{"formula": "Zr2PdCu3Al2", "sg": "P3m1", "xc": "HSE06", "calculated band gap [eV]": 0.0}
{"formula": "HfPt4Se9Te", "sg": "P3m1", "case": "+1.6% biaxial strain in the (0001) plane", "xc": "HSE06+D3(BJ)", "calculated band gap [eV]": 0.0}
{"formula": "InP3Sb4", "sg": "Cm", "case": "cell parameters taken from InB3Sb4", "xc": "r2SCAN+D4+SOC", "calculated band gap [eV]": 0.0}
{"formula": "InAl5P4Bi2", "sg": "P3m1", "xc": "r²SCAN", "calculated band gap [eV]": 0.0}
{"formula": "OSc6", "sg": "P-31m", "case": "-3% [0001] uniaxial strain", "xc": "HSE06", "calculated band gap [eV]": 0.0}
{"formula": "ordered Mg0.5Zn0.5O", "sg": "P-4m2", "xc": "DD-r2SCANH", "calculated band gap [eV]": 4.9, "measured": "Mg0.5Zn0.5O (alloy): band gap 4.5 eV (film, metastable solid solution)"}
{"formula": "Cu2SiS3", "sg": "Cmc21", "xc": "HISS+SOC", "calculated band gap [eV]": 2.8, "measured": "Cu2SiS3 (phase not stated): band gap 2.56 eV"}
{"formula": "Pb3SSe2SnTe", "sg": "Pmm2", "case": "+1% [100] uniaxial strain", "xc": "PBEsol", "remark": "doubtful: the gap is so narrow that the bands may be crossed or inverted", "calculated band gap [eV]": 0.1}